DFT results

## ordered In₀.₇₅Al₀.₁₂₅Ga₀.₁₂₅P (P1)
PBE+D3 results
remark: doubtful: it includes the strain energy of another functional's geometry
mixing enthalpy with respect to Cm In₃GaP₄ and Cm In₃AlP₄: 0.202 meV atom⁻¹